Calculated properties

| compound | symmetry | case | method | remark | quadrupole coupling eQVzz/h of ⁶⁹Ga [MHz] | net spin on the atom (in its Voronoi cell) [electrons] |
|---|---|---|---|---|---|---|
| wurtzite GaN | P63mc | Zn on Ga's site, charge 0, spin 1/2, about Cs symmetry, nucleus: Ga with 4 N at 1.93 to 1.96 Å, 4.62 Å from the atom with the most spin, mean of 2 alike | DD-PBE0 on HSE06 geometries | - | -7.33 | 0.000 |
| monoclinic InGaZnO4 (indium gallium zinc oxide) | P2/m, No. 10 | O interstitial, Ga and Zn ordered in rows, charge -1, spin 1/2, about Cs symmetry, nucleus: Ga with 5 O at 1.90 to 1.94 Å, 1.92 Å from the atom with the most spin | PBEsol on HSE06 geometries | this charge is never the stable one; the state is in doubt | 16.4 | 0.000 |